DFT results

Calculations on ZrZnGa (C2/m) with r2SCAN+D3(BJ)-ATM yield a mean atomic volume of 17 Å3/atom.
Calculations on delafossite copper indium oxide (#166) (+3.6% [0001]/[1-100] shear strain) with PBE0 yield a lowest q = 0 optical phonon frequency ν_opt (minus sign if imaginary) of 125.0 cm-1.
Calculations on RbSiH2 (C2) with HSE06 hybrid DFT yield a formation energy of -0.1 eV per atom.
Calculations on FeIr7 (#225) (20 GPa) with AM05 (remark: not the ground state) yield a spin polarization around the Fermi energy of 5.80 % and a largest on-site spin moment of 0.847 μ_B.
With HSE06 hybrid DFT, we obtain for SrRu2SiP (#107) an electronic density of states near the Fermi level (within about 0.2 eV) of 0.354 states/eV per atom.
Calculations on Ba2Sr2P2O (#139) with PBEsol+D3(BJ) yield a lowest q = 0 optical phonon frequency ν_opt (minus sign if imaginary) of 45.91 cm-1.
With PET-MAD-S 1.6 (machine-learned potential), we obtain for CdGa2SnAs4 (#121) (remark: without LO-TO splitting) an ω_max(Γ) of 240 cm-1.
With GAM, we obtain for TiAuAl (#187) a mean atomic volume of 17 Å3/atom.